Computed values

| formula | space group | theory | shear modulus [GPa] | Young's modulus [GPa] |
|---|---|---|---|---|
| Al$_8$Cu | I4/mmm | DFT (r2SCAN) | 52 | 132 |
| AuIn31Te16Se32 | Cm | r²SCAN+rVV10 | 11 | 28 |
| Y7Cu16IrO32 | C2 | r²SCAN+U | 67 | 177 |
| K2Ti2O5 | C2/m | DFT (r2SCAN) | 33 | 86 |
| MgNi2Sb | Fm-3m | DFT (PBEsol) | 46 | 123 |
| La$_2$O | P4/mmm | r²SCAN+rVV10 | 32 | 84 |
| HfTi2N | C2221 | DFT (r2SCAN) | 92 | 232 |
| SrNi3 | P63/mmc | DFT (r2SCAN) | 36 | 94 |